Calculated properties

PtCu2(100) surface (C2/m), 15.8 Å film by DFT (PBE) -> ⟨dNN⟩ 2.581 angstrom, slab thickness between the outermost nuclei 14.39 angstrom, shortest interatomic distance 2.543 angstrom